{"compound": "Hg7SeTe6", "space_group": "R3m", "method": "r2SCAN", "energy of formation [eV per atom]": -0.20}
{"compound": "ZrSrSi2O7", "space_group": "C2", "system": "biaxial ε∥ = +2%, (001) plane", "method": "PBEsol", "energy relative to the unstrained cell [meV/atom]": 6.305, "mean in-plane stress, positive in tension [GPa]": 3.926}
{"compound": "indium arsenate", "space_group": "Cmcm", "system": "lattice fixed to that of InVO4", "method": "PBE0", "calculated band gap [eV]": 3.93}
{"compound": "SnAs3", "space_group": "Pmm2", "method": "HSE06", "remark": "without LO-TO splitting", "top optical phonon [cm⁻¹]": 236}
{"compound": "Zn2NaKP2", "space_group": "P-3m1", "method": "DD-PBE0", "calculated smallest direct gap [eV]": 1.721}
{"compound": "CsMg4PAs2", "space_group": "P4/mmm", "method": "HSE06", "energy of formation [eV per atom]": -0.77}
{"compound": "CsH2I", "space_group": "Pmmn", "system": "biaxial ε∥ = +1.6%, (001) plane", "method": "PET-OMAD-S (machine-learned potential)", "energy relative to the unstrained cell [meV/atom]": 0.840, "mean in-plane stress, positive in tension [GPa]": 0.275}
{"compound": "CuTiZr2", "space_group": "P4/mmm", "method": "PBEsol", "volume [Å³ per atom]": 18.1}